First-principles data

Compound & Theory & Remark & Energy of the dissociated, chemisorbed fragments relative to the free molecule [eV] \\
\hline
one H2 molecule on free-standing graphene with a divacancy whose 4 rim atoms each carry one H & RPBE-D3(0) on r2SCAN+rVV10 geometries & r2SCAN+rVV10 missed its lab check on the few such cases measured; one such state, which may not be the lowest & 0.238 \\